DFT results

| compound | space group | case | functional | result |
|---|---|---|---|---|
| TiCoAg₂ | P4mm | at the lattice parameters of TiCoCu₂ | DFT (PBEsol) | mean distance to the nearest neighbour 2.428 Å; mean distance from the Ag site to its first shell of neighbours 2.649 Å |
| α-quartz SiO2 | P3121 | +3.6% uniaxial strain along [0001], other dimensions held | DFT (PBEsol) | mean distance to the nearest neighbour 1.622 Å; shortest distance from Si to its first shell of neighbours 1.622 Å; longest distance from Si to its first shell of neighbours 1.625 Å |
| SnTe | R3̄m | at the lattice parameters of GeTe | DFT (PBEsol) | mean distance to the nearest neighbour 2.970 Å; mean distance from the Sn site to its 6 nearest neighbours 2.970 Å |
| TaSi₂C₃ | I4̄m2 | at the lattice parameters of TiSi₂C₃ | DFT (PBEsol) | mean distance to the nearest neighbour 1.909 Å; mean distance from the Ta site to its 4 nearest neighbours 2.047 Å |